Computed values

gas-phase silyl group transfer between Si(CH3)4 and SiH4 producing CH3Si(CH3)2SiH3 and CH4
functional: CCSD(T)//ωB97X-D3(BJ)
remark: not checked against measurements
reaction enthalpy at 298 K: 6.1 kJ/mol